[r²SCAN] Al2O3/Al0.25Ga0.75N(0001) interface with a nearby nitrogen vacancy, 4.0 Å into the Al0.25Ga0.75N from interface 1, the Ga face, (0001), of Al0.25Ga0.75N against Al2O3, at a site bonded to 2 Al + 2 Ga, Fermi level at the VBM of Al0.25Ga0.75N, against N2 molecules (remark: one site in one model; not checked against measurements): defect formation energy E_f for q = +3 = 2.45 eV, defect formation energy E_f for q = +2 = 2.46 eV, defect formation energy E_f for q = +1 = 2.53 eV, defect formation energy E_f for q = 0 = 5.18 eV, defect formation energy E_f for q = -1 = 8.19 eV
[DD-PBE0 on r2SCAN geometries] extra Cu atom in organosilicate glass (SiCOH) with one methyl group to each Si, lowest-energy site per supercell, averaged over supercells (remark: not checked against measurements; the glass is a bond-switching model): transition level ε(2+/1+) measured from the VBM = 2.16 eV, transition level ε(1+/1-) measured from the VBM = 6.31 eV
[r2SCAN+rVV10] (111) surface of silicon with one H atop every top-layer Si atom, etch step (*Si)SiCl3 + HF(g) → *SiH + SiCl3F(g) (HF breaking the last Si-Si back bond), 1.15 nm² surface cell: r(Si-F) at the TS, bond formed = 1.86 Å, r(Si-H) at the TS, bond formed = 1.76 Å, F-H separation at the saddle point (bond broken in the reaction) = 1.23 Å, Si–Si distance at the saddle point, bond broken by the reaction = 2.65 Å, lower bound on the magnitude of the transition-state imaginary frequency = 965 cm-1
[ωB97M-V//ωB97X-D3(BJ)] the gas-phase dissociative electron attachment e⁻ + BBr3(OMe2) → BBr3⁻ + Me2O (remark: not checked against measurements): reaction threshold energy from thermochemistry at 0 K = -0.18 eV
[BEEF-vdW on rescaled rev-vdW-DF2 geometries] one tungsten atom incorporated on the titanium sublattice of Al3Ti at 1.3 Å below the aluminum-terminated (110) face (remark: the same calculation in rev-vdW-DF2 missed its lab check on pure metals): reaction energy ΔE for host + W(s) → W-substituted host + Ti(s) = 0.57 eV, impurity segregation energy, E(this site) − E(same site type 4.0 Å deep) = -0.07 eV
[DD-RSH-CAM] α-Al2O3, Y at the Al position (remark: the carriers may be the host's own): spectral width of the emission at T = 300 K (e⁻ capture, initial q = +1) = 0.93 eV
[LC-ωPBE-D3(BJ)/SMD//B3LYP-D4] aqueous-phase reaction of water with SiH3–OSiH3 (hydrogen silsesquioxane cluster model) that breaks the Si–O bond, associative route in pure H₂O, 3 explicit waters in addition to the reactants (remark: this method missed its lab check): ΔG of the reactant complex vs. separated reactants (25 °C) = 24.2 kJ mol⁻¹, relative Gibbs energy of the intermediate adduct (25 °C, separated reactants taken as zero) = 84.4 kJ mol⁻¹, G_rel of the product complex (25 °C, reference: infinitely separated reactants) = 28.7 kJ mol⁻¹
[DD-PBE0 on HSE06 geometries] 2H-AlN, pair made of a vacancy on the Al sublattice and C at the N position, charge -1, spin 1/2, about Cs symmetry, nucleus: Al with 4 N at 1.86 to 1.89 Å, 1.89 Å from the atom with the most spin (remark: this charge is never the stable one): ²⁷Al quadrupolar coupling constant = -4.46 MHz, ∫(ρ↑ − ρ↓) dV over the atom's Voronoi cell = 0.002 electrons
[B3LYP-D4/C-PCM with no outer waters] aqueous [Co(HO2)2(H2O)3], trigonal bipyramidal, quartet, ligand bound by 2 O, protonated at O ×2; ligand, in any protonation state: peroxide: internuclear distance between the most positively charged H and the O bonded to it = 0.971 Å, ZPVE = 279.1 kJ mol⁻¹, CN_Co = 5
[scalar-relativistic CCSD(T)] pair of neutral V and Tc atoms in vacuum, lowest-energy state found, classical scattering from the repulsive branch, as a function of c.m. collision energy (remark: not checked against measurements; less sure, as one determinant describes the pair poorly): σ_MT(E = 100 eV) = 3.50 Å², σ_MT(E = 300 eV) = 2.32 Å², σ_MT(E = 1000 eV) = 1.34 Å², σ_MT(E = 3000 eV) = 0.689 Å²
[HSE06 on r2SCAN geometries] amorphous In-Ga-Zn oxide (In:Ga:Zn = 10:1:1), O atom (bonded to 4 In; 3.68 Å from the defect) at an O vacancy holding one H (charge +1; as H on metal; the missing O was bonded to 4 In; nearest metals In at 2.2 Å, In at 2.2 Å, In at 2.3 Å, In at 2.3 Å and In at 3.4 Å) (remark: such values missed their lab check; a learned potential made the glass): ¹⁷O quadrupolar coupling constant C_Q = 2.85 MHz
[B2GP-PLYP-D3(BJ)//ωB97X-D3(BJ)] process WS2(g) + e⁻ → WS(g) + S⁺(g) + 2e⁻ (remark: not checked against measurements; a ground state's spin is unsure; spin-contaminated): reaction threshold energy from thermochemistry at 0 K = 15.62 eV
[HSE06] Heusler AlZrPd2 (Fm-3m), r2SCAN-relaxed structure (remark: the lattice has imaginary phonons at 295 K in one or more functionals): resistivity–mean free path product, constant-λ approximation = 11.5 ×10⁻¹⁶ Ω m²
[ωB97X-D3(BJ)] gaseous 1,2,4,5-C6H2F4, name: 1,2,4,5-tetrafluorobenzene: zero-point energy = 1.870 eV
[DD-r2SCAN] monoclinic HfO2 (P21/c), Tc on Hf's site, net spin 1 μB at charge -2 and 0 μB at charge -3 (remark: one charge is never the lowest (negative U); a lower electronic state was found; the carrier changes its orbital on the way; one vibration describes it poorly; such barriers missed their lab check, and real ones can be far lower): classical thermal barrier for electron capture from the 1D configuration-coordinate model, starting charge state -2 = 0.23 eV, Marcus barrier height for electron trapping at the defect with charge -2 = 0.14 eV
[PBE0-D3(BJ)] gas-phase reaction Mo(thd)3 + H2 → MoH(thd)2 + Hthd, thd: 2,2,6,6-tetramethyl-3,5-heptanedionato (remark: not checked against measurements): ΔH_rxn at 298 K = 186.9 kJ mol⁻¹, ΔS of reaction at T = 298 K and p = 1 bar = 90 J/(mol K)
[TASK] Cu on Ga's site near the interface of amorphous Al2O3 on amorphous InGaZnO4, 1.9 Å into the amorphous InGaZnO4 from interface 1 (remark: one site in one model; the glass itself may hold the carrier; an unsure charge correction; the same calculation in HSE06 missed its lab check): trap energy E_T − E_V for the 0/-1 transition, with respect to the a-InGaZnO4 valence band = 0.71 eV
[r2SCAN+rVV10] one Ne atom on free-standing monolayer h-BN with a ten-atom hole (two fused rings) whose 8 rim atoms each carry one H, the relaxed defect's two sides differ, and one is called the upper, at the transition state for passing through (remark: within the noise): imaginary wavenumber along the reaction path (frozen sheet) = 56 cm-1
[harmonic transition-state theory on r2SCAN+rVV10//rev-vdW-DF2] reaction Ir(cod)* → Ir* + cod* on Al/Ir-terminated IrAl(110), cod: 1,5-cyclooctadiene (remark: the same calculation in rev-vdW-DF2 missed its lab check on barriers; a much lower path may exist; DFT didn't follow the whole path): log10 of the forward rate constant in s⁻¹ at 200 °C = -14.2, log10 of the forward rate constant in s⁻¹ at 300 °C = -9.5, log10 of the forward rate constant in s⁻¹ at 400 °C = -6.2, log10 of the backward rate constant in site⁻¹ s⁻¹ at 300 °C and unit coverages = 2.3
[r2SCAN+rVV10] amorphous SiO2 surface bearing 4.1 OH groups per nm², reaction O-SiHMe(OEt)* + H2O → O-SiHMe(OH)* + EtOH (co-reactant's ligand exchange; following O-H* + SiHMe(OEt)2 → O-SiHMe(OEt)* + EtOH; the grafted Si is bonded to one O of the surface), 1.45 nm² surface cell (remark: one patch of a glass that a learned potential made): r(Si-O), bond formed, in the product geometry = 1.65 Å, r(H-O), bond formed, in the product geometry = 0.98 Å
[r2SCAN ΔSCF on r2SCAN+rVV10 geometries] InGaZnO4 (amorphous, bare surface), N atom (bonded to 2 C and Si, and to Zn of the surface) of intact adsorbed SiH3(NMe2), adsorbate coverage of 0.86 per nm² (remark: its lab check passed, but had no case like this; one small patch, and a learned potential made the glass; at best metastable, as a reacted form is lower): nitrogen 1s ionisation energy referred to the adsorbate-free surface's vacuum level after calibration against a single measured line = 404.51 eV
[rev-vdW-DF2] bare TiN(100) surface, ordered monolayer of the phosphonic acid C11H25O3P (R-PO(OH)2 → RPO3H* + ½ H2, R = undecyl), 3.74 molecules per square nanometre, with 1 in the computational cell (remark: this kind of calculation missed its lab check; such changes were mostly too negative): work function shift relative to the uncoated surface = 0.51 eV
[rev-vdW-DF2] H2 adsorbed on Mo(110) precovered with 1.1 PhEt per nm², 1.75 nm² cell, PhEt: ethylbenzene (remark: it may split as it lands): net Bader charge of the adsorbate = -0.17 e, work function shift upon adsorption = -0.08 eV, ω_max of the adsorbate (harmonic) = 2595 cm-1
[r2SCAN-D4//ωB97X-D3(BJ)] gaseous Al(OEt)3, name: triethoxoaluminium (remark: not checked against measurements): vertical ionization potential = 9.06 eV, adiabatic IE = 8.84 eV, EA_adiab = 0.33 eV, negative-ion vertical detachment energy = 1.42 eV
[r²SCAN] Pt2Mo-type Ni2V, relaxed using the r2SCAN functional, a the shortest axis and c the longest: mean Fermi velocity v_F = 4.11 ×10⁵ m/s
[HSE06 on r2SCAN+rVV10 geometries] zinc blende GaN with Ge on 18.8% of the cation sites and compensating vacancies on 6.25% of the cation sites, stress-free, one quasi-random Ga36Ge9N48 cell (remark: not checked against measurements): E_VBM − E_VBM(wurtzite), aligned at the anions = 0.25 eV, shift of the conduction band minimum from its wurtzite-phase value, referenced to the anions = -0.21 eV
[HSE06] bixbyite In2O3 (Ia-3), Li at the In position, Wyckoff position 24d, coordinated by 6 O at an average distance of 2.19 Å (remark: this charge state isn't settled): r_min(Li–O), charge state q = +3 = 1.86 Å, magnitude of the Li displacement from its lattice site for defect charge +3 = 0.69 Å, r_min(Li–O), charge state q = +1 = 2.00 Å, magnitude of the Li displacement from its lattice site for defect charge +1 = 0.43 Å, r_min(Li–O), charge state q = 0 = 2.09 Å, magnitude of the Li displacement from its lattice site for defect charge 0 = 0.19 Å
[HSE06] an O vacancy near the interface of monoclinic HfO2(001) on amorphous SiO2, 6.2 Å into the amorphous SiO2 from interface 1, at a site bonded to 2 Si (remark: one site in one model; a metastable level; this method missed its lab check): +1/0 transition energy with respect to the valence-band top of monoclinic HfO2 = 1.14 eV, ε(+1/0) below the conduction band minimum of monoclinic HfO2 = 4.54 eV, trap energy E_T − E_V for the +1/0 transition, with respect to the a-SiO2 valence band = 1.70 eV, E_c − E(+1/0), amorphous SiO2 = 5.78 eV
[ωB97X-D3(BJ)] gaseous Nb(SH)3, name: tris(sulfanyl)niobium (remark: the neutral has a lower form): q_Hirshfeld(Nb) = 0.49 e, least positive Hirshfeld charge on one sulfanyl ligand = -0.19 e, most positive Hirshfeld charge on one sulfanyl ligand = -0.15 e, Hirshfeld spin population on the Nb atom = 1.82, lowest Hirshfeld spin population on one sulfanyl ligand = 0.05, highest Hirshfeld spin population on one sulfanyl ligand = 0.09
[LAK with a full core hole on r2SCAN geometries] non-crystalline In-Zn oxide of metal composition In:Zn = 1:3, O atom (neighbours Zn at 1.90 Å (which has 4 O), In at 2.12 Å (5 O), Zn at 2.17 Å (5 O), In at 2.18 Å (6 O)), sample 3, generated by quenching, no defect introduced, smeared by 1 eV, energy axis anchored to the peak position measured for ZnO (remark: not checked against measurements; a learned potential made the glass): oxygen K-edge photoabsorption cross section at peak 1 of 3 = 1.03 Mb, O K-edge absorption cross section at the 2nd of 3 peaks = 0.73 Mb, O K-edge NEXAFS cross section at the 3rd of 3 maxima = 0.42 Mb
[LDA on r2SCAN+rVV10 geometries] wurtzite GaN with Sc on an Ga site paired with a vacant N site at the 180° domain wall on (21-30), IDB* structure, kink-kink separation 2.5 cells, kink-mediated wall motion using the existing kinks, charge q = +1, defect at (0.333, 0.667, 0) + (-0.333, 0.333, 0) in nonpolar-parent fractional coordinates, areal density 1/(87 Å²) on the wall (remark: not checked against measurements; uncorrected for its images' field, which can attract the wall): ΔE_barrier for the DW to pass the defect, overall, easier direction = 1.632 eV, overall energy barrier for the domain wall to pass the defect, harder direction = 1.632 eV
[PBE0-D3(BJ)/SMD//B3LYP-D4] the aqueous cleavage of the Si-N bond of Si(NH2)3-NHSiH3 (a cluster model of silicon nitride) by HF with H3O⁺, 3 further explicit waters, etchant at 1 mol/L, its parts already together, associative path (remark: this method missed its lab check; probably overstates the barrier, as another protonated group would leave first; another path, with a much lower barrier, may be taken instead; ωB97M-V's Si-N barriers are far below those from measured etch rates): Δ‡G at 25 °C (greatest increase from the reactants or any preceding local minimum) = 55.8 kJ mol⁻¹, log10 of the Eyring rate constant per bond (s⁻¹) at 25 °C and 1 M preassociated etchant = 3.0